First-principles data

* osmium (space group No. 194): PBEsol + non-self-consistent spin-orbit coupling on rescaled r2SCAN geometries DOS_bulk(EF) 0.603 states/(eV atom)
* gaseous HfOF, name: fluorooxohafnium: CCSD(T)//ωB97X-D3(BJ) (remark: not checked against measurements) VIE 7.80 eV, adiabatic ionization energy 7.74 eV, EA_vert 1.97 eV, AEA 2.03 eV, anion vertical detachment energy 2.07 eV